First-principles data

formula & system & theory & remark & interatomic distance from W averaged over its first nearest neighbors (1NN) [angstrom] & length of the shortest bond to tungsten [angstrom] & maximum W–ligand bond length [angstrom] & W off-center displacement [angstrom] & magnetic moment per impurity atom [μ_B] & average distance from the original host atom to its nearest neighbors before substitution [angstrom] \\
\hline
anatase TiO2 (I41/amd) with W on 6.25% of the Ti sites (1.8×10²¹ cm⁻³) & periodic array of neutral dopants, at the undoped r2SCAN lattice, site symmetry -42m & DFT (r2SCAN) & not checked against measurements & 1.933 & 1.926 & 1.948 & 0.00 & 0.70 & 1.951 \\